Computed values

* InS (101) deposited on AgAlSe2 (103): r2SCAN+rVV10 with HSE06 band edges valence offset (film less substrate) -0.0219 eV, conduction offset (film less substrate) -0.446 eV